Calculated properties

Q: What does r2SCAN on HSE06 geometries give for Al on Si's site next to Au on Si's site in diamond cubic Si (Fd-3m) (charge 0, spin 1, about C3v symmetry, nucleus: Si with 4 Si at 2.36 to 2.37 Å, 5.78 Å from the atom with the most spin, mean of 3 alike) (remark: the ground state is unsure)?
A: The net spin on the atom (in its Voronoi cell) is 0.021 electrons.

Task: estimate the r2SCAN result for an O atom (bonded to 2 In and 1 Ga; 2.81 Å from the defect) at an O vacancy holding one H (charge +1; as H on metal; the missing O was bonded to 2 In and 2 Zn; nearest metals Zn at 2.0 Å, In at 2.3 Å, In at 2.3 Å, Zn at 3.0 Å and Zn at 3.1 Å) in a-InGaZnO (In:Ga:Zn = 2:1:3) (remark: such values missed their lab check; a learned potential made the glass).
Answer: quadrupole coupling C_Q of ¹⁷O 3.79 MHz and field-gradient asymmetry η 0.24

Q: What does r2SCAN molecular dynamics give for one impact of a neutral 50 eV Ar atom on monolayer of WSe2 (incident along the normal, on a line that passes 1.12 Å from Se at the top and 1.16 Å from W 1.7 Å below the top, slab at 0 K, depths below the host's highest atom, negative above it) (remark: one trajectory, not a mean)?
A: The kinetic energy of the slab (at 23.7 fs) is 7.43 eV, the kinetic energy of the slab (at 30.3 fs) is 12.44 eV, the kinetic energy of the slab (at 90.8 fs) is 20.95 eV, the kinetic energy of the slab (at 173.2 fs) is 16.15 eV, the kinetic energy of the slab (at 243.8 fs) is 15.08 eV and the kinetic energy of the slab (at 300.1 fs) is 14.42 eV.

Q: What does r2SCAN give for an O atom (bonded to 3 In and 1 Zn; 3.32 Å from the defect) at interstitial H (charge +1; as a hydroxyl; nearest metals In at 2.6 Å, In at 2.7 Å, In at 2.7 Å, In at 2.8 Å and In at 2.9 Å) in amorphous In-Zn-O with In:Zn = 1:1 (remark: such values missed their lab check; a learned potential made the glass)?
A: The quadrupole coupling C_Q of ¹⁷O is -2.00 MHz and the field-gradient asymmetry η is 0.18.

Task: estimate the PBEsol on HSE06 geometries result for the fluorine–scandium complex (F_O–Sc_Zr) in monoclinic zirconia (P21/c) (charge +1, spin 1/2, on the O site with 3 Zr at a mean 2.09 Å, about C1 symmetry, nucleus: Sc with 6 O at 2.08 to 2.22 Å and 1 F at 2.19 Å, part of the defect, 2.16 Å from the atom with the most spin) (remark: not checked against measurements).
Answer: quadrupole coupling eQVzz/h of ⁴⁵Sc -16.7 MHz

Task: estimate the DD-r2SCAN result for the nitrogen–hydrogen complex (N_O–H_i) in zincite (zinc oxide) (overall spin moment 1 μB when the defect charge is +1, 0 μB when it is 0, metastable arrangement when it is +1) (remark: the carrier changes its orbital on the way; one vibration describes it poorly; such barriers missed their lab check, and real ones can be far lower).
Answer: classical capture barrier from the configuration-coordinate curves (electron capture at charge +1) 0.93 eV

Task: estimate the r2SCAN on r2SCAN+rVV10 geometries result for the reaction Hf-O + NH3 → Hf-NH2 + H-O of one molecule with one Hf-O bond in non-crystalline Hf2Si2O5N2 (attack on Hf (linked to 5 O, 1 N) with O leaving (linked to 1 Si, 2 Hf, at 84° and 131° to the breaking bond), for one representative linkage of 2.03 Å) (remark: the same calculation in r2SCAN+rVV10 missed its lab check on reaction energies; a learned potential made the glass; other bonds change too; the search is unsure in glasses with a metal; the attacked bond doesn't fully break).
Answer: reaction energy (from the free gas and the empty glass, negative if favourable) 1.69 eV

Q: What does r2SCAN give for gallium-doped wurtzite ZnO (12.5% of the cation sites) with 6.25% compensating cation vacancies (zero pressure, one Zn39Ga6O48 SQS, single-domain state) (remark: not checked against measurements)?
A: The elastic constant C11 is 182 GPa, the elastic constant C12 is 107 GPa, the elastic constant C13 is 90 GPa, the elastic constant C33 is 178 GPa and the elastic constant C44 is 37 GPa.

Task: estimate the PBEsol result for diffusion of the pair of substitutional S and a vacancy on Ni sites in bulk NiAl (remark: the same calculation in r2SCAN missed its lab check).
Answer: migration barrier 2.70 eV

Q: What does r2SCAN+rVV10 give for the band of the C-C stretch of CH bonded to two C (mixed with the bend of CH bonded to two C; the highest in wavenumber of 3 such; 2 modes per cell) at the reacting site after the step O-H* + SiPh(OMe)3 → O-SiPh(OMe)2* + MeOH on hydroxylated α-Al2O3(0001), with 15.3 bridging OH per nm² (1.4 nm² cell) (remark: the product may have lower forms)?
A: The mean length of the stretching bonds is 1.394 Å, the Cartesian force constant between the bond's two atoms (along the bond) is 31.8 eV/Å² and the share of the named motion in the band is 70 %.

Q: What does rev-vdW-DF2 give for the reaction HCOOH* → HCO* + OH* on Rh(211) precovered with 1.7 (MeCp) per nm² (1.78 nm² cell) (remark: this method missed its lab check on clean surfaces' barriers; the layer rearranges into a lower form than its reference; the layer has a lower arrangement that the search missed)?
A: The reverse activation barrier from the separately adsorbed products is 1.12 eV.

Task: estimate the harmonic transition-state theory on optB88-vdW//rev-vdW-DF2 result for the reaction Ru(dmpd)2* + O* → Ru(dmpd)* + CH3C(CH2)CHC(CH3)CH2O* on Ru(0001) (dmpd: 2,4-dimethylpentadienyl) (remark: the same calculation in rev-vdW-DF2 missed its lab check on barriers; the path may rise further; only an estimate, as no saddle converged).
Answer: log10 of the forward rate constant in s⁻¹ (200 °C, per site at unit coverages) 9.6, log10 of the forward rate constant in s⁻¹ (300 °C, per site at unit coverages) 9.9, log10 of the forward rate constant in s⁻¹ (400 °C, per site at unit coverages) 10.1 and log10 of the backward rate constant in s⁻¹ (300 °C, per site at unit coverages) -4.1

Task: estimate the r2SCAN+rVV10 result for a shorted capacitor of wurtzite Al0.75Y0.25N (0001) between W(110) electrodes (8 cation planes thick, ordered alloy with zigzag chains of the rarer cation, bcc W strained to fit the film, single domain, planes counted from the interface that the polarization points away from) (remark: not checked against measurements; the electrode is strained by up to 5.4%; an interface reacted).
Answer: density of states at the Fermi level in cation plane 7 0.033 per eV per cation and density of states at the Fermi level in cation plane 8 0.099 per eV per cation

Q: What does LAK on r2SCAN geometries give for an O atom (bonded to 2 In and 2 Ga; 3.35 Å from the defect) at interstitial H (charge -1; as a hydroxyl; nearest metals Ga at 2.6 Å, Ga at 2.6 Å, Ga at 2.8 Å, Ga at 2.8 Å and In at 3.0 Å) in amorphous In-Ga-O with In:Ga = 1:5 (remark: such values missed their lab check; a learned potential made the glass; the structure isn't a minimum in HSE06; metals trap two of the electrons, and in HSE06 such forms are almost never as stable as charge +1; includes a lasting rearrangement of the glass)?
A: The quadrupole coupling C_Q of ¹⁷O is 2.21 MHz.

Q: What does LDA on r2SCAN+rVV10 geometries give for Mn in place of Ti paired with a vacancy of O at the head-to-tail 90° domain wall on (101) in tetragonal PbTiO3 (charge state 0, defect sites at (0.5, 0.5, 0.5) and (0.5, 0.5, 0) in the non-polar parent cell, 89 Å² of wall per defect) (remark: not checked against measurements)?
A: The binding energy to the wall (positive if they attract) is 0.286 eV and the size of its energy difference between the two domains is 0.073 eV.

Q: What does r2SCAN give for a Ga atom (bonded to 5 O; 3.44 Å from the defect) at interstitial H (charge -1; as H on metal; nearest metals Ga at 1.7 Å, Ga at 1.9 Å, In at 3.3 Å, Ga at 3.4 Å and Ga at 3.4 Å) in amorphous In-Ga-O with In:Ga = 1:2 (remark: such values missed their lab check; a learned potential made the glass; usually not the lowest form at this charge)?
A: The quadrupole coupling C_Q of ⁷¹Ga is -15.5 MHz and the field-gradient asymmetry η is 0.47.